Simulation summary

Calculations on Sc-doped monoclinic ZrO₂ (P21/c) with 6.25% of cation sites doped, charge-compensating O vacancies on 1.56% of O sites and uncompensated O vacancies on a further 1.56% (zero pressure, one Zr₃₀Sc₂O₆₂ SQS) with r2SCAN (remark: not checked against measurements) yield an energy relative to the polar Pca21 phase of -44.3 meV per formula unit.
With r²SCAN+rVV10, we obtain for monoclinic (P21/c) Hf0.5Zr0.5O2 with Be on 9.38% of the cation sites and compensating vacancies on 4.69% of the O sites (stress-free, one quasi-random Zr15Hf14Be3O61 cell) (remark: not checked against measurements) an energy relative to the polar Pca21 phase of -46.4 meV per formula unit.